First-principles data

[DFT (PBEsol)] CaPdBi2O6 (space group R3) (remark: without LO-TO splitting): top optical phonon = 626 cm-1